Simulation summary

## alpha-V2O5 (Pmmn), Cl on O's site, site 4e at 0.25 0.1 0.49
r2SCAN+rVV10 with HSE06 band edges results
remark: further charges may be stable
zero-phonon line for hole capture in charge state 0: 2.75 eV
d$_{FC}$ (hole capture, initial charge state 0): 0.50 eV
average phonon energy for hole capture in charge state 0: 89 meV
lower limit on the Huang–Rhys factor for hole capture by a center of charge 0: 5.6
crossing-point barrier for nonradiative multiphonon hole capture by the center in charge state 0: 2.57 eV
luminescence peak if a centre of charge 0 captures a hole radiatively: 2.26 eV

## Ti2Se (Pnnm), (010) surface, ending in Ti over TiSe
r2SCAN results
mean in-plane tensile surface stress: 1.3 N/m

## tetragonal AuSi$_{3}$Sr (100) (I4mm), AuSi3Sr termination above AuSi3Sr
r2SCAN results
mean in-plane tensile surface stress: 0.2 N/m

## orthorhombic AgGaSSe (101) (I2$_{1}$2$_{1}$2$_{1}$), Se termination above Ga and, on the other side, Ag termination above S
r2SCAN results
γ$_{avg}$: 0.42 J/m2
half the trace of the mean surface stress tensor (tensile positive): 0.0 N/m

## AgCd2GaSe4 (I-42m), In on Cd's site
r2SCAN+rVV10 with HSE06 band edges results
(+/0) level relative to the valence band maximum: 1.43 eV
(+/0) level's depth below the conduction band minimum: 0.01 eV

## rhombohedral At$_{5}$Br$_{3}$K$_{8}$ (R$\bar{3}$m), self-localized hole
r2SCAN+rVV10 results
stabilisation energy of the self-trapped state: 0.66 eV
trap level above the valence band edge: 2.04 eV
lattice distortion energy: 1.38 eV

## monoclinic triiron tetraselenide (20$\bar{1}$) (C2/m), Se termination above Se and Fe
r2SCAN results
work function: 5.10 eV

## C17H17O5P (P21), S on O's site, site 2a at -0.01 0.3 0.86, in equilibrium with the phases into which the crystal would decompose
r2SCAN+rVV10 with HSE06 band edges results
formation energy with the Fermi level at midgap: 0.01 eV

## orthorhombic Mg$_{3}$S$_{2}$Se (Immm), $\mathrm{N_{Se}}$ defect
r2SCAN with HSE06 band edges results
remark: further charges may be stable
(0/-) level relative to the valence band maximum: 0.60 eV
(0/-) level's depth below the conduction band minimum: 2.62 eV

## CdGaSbSe (R3m), Ga vacancy
HSE06 results
remark: further charges may be stable
(+/-) level relative to the valence band maximum: 0.11 eV
(+/-) level's depth below the conduction band minimum: 0.86 eV
(-/2-) level relative to the valence band maximum: 0.64 eV
(-/2-) level's depth below the conduction band minimum: 0.33 eV

## Mg2Si2AsP3 (C2), O on P's site, site 2b at 0 0.72 0.5
HSE06 results
(+/0) level relative to the valence band maximum: 1.16 eV
(+/0) level's depth below the conduction band minimum: 0.77 eV
(0/-) level relative to the valence band maximum: 1.41 eV
(0/-) level's depth below the conduction band minimum: 0.52 eV

## TaW (Pm-3m), (100) surface, ending in W over Ta
r2SCAN results
work function: 4.05 eV

## delafossite CuO$_{2}$Y (R$\bar{3}$m), $\mathrm{H_{i}}$ defect
r2SCAN with HSE06 band edges results
PL band width W(300 K) for hole capture by the -1 state: 0.45 eV

## rhombohedral CaO$_{6}$Y$_{2}$Zr (R3), $\mathrm{F_{O}}$ defect, site multiplicity 9, Wyckoff letter b, coordinates 0.06, 0.67, 0.27
r2SCAN with HSE06 band edges results
remark: further charges may be stable
(+/0) level relative to the valence band maximum: 5.22 eV
(+/0) level's depth below the conduction band minimum: 1.01 eV

## Ca2Sb2O7 (Imma), Si on Sb's site, site 4d at 0.25 0.25 0.75
r2SCAN with HSE06 band edges results
remark: further charges may be stable
no. of unpaired e⁻ (charge 0): 1
no. of unpaired e⁻ (charge -1): 0.00

## AlTaO4 (I41md), Ti on Ta's site
r2SCAN with HSE06 band edges results
remark: further charges may be stable
(0/-) level relative to the valence band maximum: 0.90 eV
(0/-) level's depth below the conduction band minimum: 3.38 eV
(-/2-) level relative to the valence band maximum: 4.25 eV
(-/2-) level's depth below the conduction band minimum: 0.02 eV